First-principles data

* BiSn$_4$Te$_2$Se (P2/m): r²SCAN+rVV10 shear modulus of elasticity 21.9 GPa, Young's modulus E 57.5 GPa, Poisson's ratio 0.31, ρ 7.04 g/cm³, bulk modulus B 51.1 GPa, universal anisotropy index A^U 2.0
* Ti4Fe5Al (P4/mmm): r²SCAN shear modulus of elasticity 117 GPa, Young's modulus E 295 GPa, Poisson's ratio 0.26, ρ 6.65 g/cm³, bulk modulus B 205 GPa, universal anisotropy index A^U 0.28
* Rh$_2$Ta$_9$S$_6$ (P-62m): r²SCAN shear modulus of elasticity 52.7 GPa, Young's modulus E 140 GPa, Poisson's ratio 0.33, ρ 10.7 g/cm³, bulk modulus B 137 GPa, universal anisotropy index A^U 0.24
* Sc$_2$Pt$_2$GaAl$_3$ (Cm): r²SCAN shear modulus of elasticity 63.5 GPa, Young's modulus E 163 GPa, Poisson's ratio 0.28, ρ 7.63 g/cm³, bulk modulus B 124 GPa, universal anisotropy index A^U 0.61
* ThNi$_5$ (P6/mmm): r²SCAN shear modulus of elasticity 71.0 GPa, Young's modulus E 187 GPa, Poisson's ratio 0.32, ρ 10.6 g/cm³, bulk modulus B 173 GPa, universal anisotropy index A^U 0.15
* CaCrF4 (I4/mcm): r²SCAN+U shear modulus of elasticity 40.1 GPa, Young's modulus E 104 GPa, Poisson's ratio 0.30, ρ 3.59 g/cm³, bulk modulus B 83.8 GPa, universal anisotropy index A^U 0.08
* MgMnRu$_2$C (P4/mmm): r²SCAN shear modulus of elasticity 103 GPa, Young's modulus E 260 GPa, Poisson's ratio 0.27, ρ 7.51 g/cm³, bulk modulus B 182 GPa, universal anisotropy index A^U 0.62
* Ta4Nb3 (R-3m): r²SCAN shear modulus of elasticity 52.9 GPa, Young's modulus E 145 GPa, Poisson's ratio 0.37, ρ 13.2 g/cm³, bulk modulus B 191 GPa, universal anisotropy index A^U 0.05
* Sr$_2$Mn$_3$As$_2$O$_2$ (I4/mmm): r²SCAN shear modulus of elasticity 51.0 GPa, Young's modulus E 123 GPa, Poisson's ratio 0.21, ρ 5.45 g/cm³, bulk modulus B 67.2 GPa, universal anisotropy index A^U 0.22
* Ba$_3$La$_2$(CO$_3$)$_5$F$_2$ (C2/m): r²SCAN shear modulus of elasticity 33.3 GPa, Young's modulus E 86.6 GPa, Poisson's ratio 0.30, ρ 4.70 g/cm³, bulk modulus B 71.5 GPa, universal anisotropy index A^U 0.76
* Y$_4$Hf$_3$O$_{12}$ (P-1): r²SCAN shear modulus of elasticity 81.0 GPa, Young's modulus E 211 GPa, Poisson's ratio 0.30, ρ 7.26 g/cm³, bulk modulus B 174 GPa, universal anisotropy index A^U 0.29
* Ti3IrN (Cmcm): r²SCAN shear modulus of elasticity 113 GPa, Young's modulus E 290 GPa, Poisson's ratio 0.28, ρ 8.65 g/cm³, bulk modulus B 217 GPa, universal anisotropy index A^U 0.15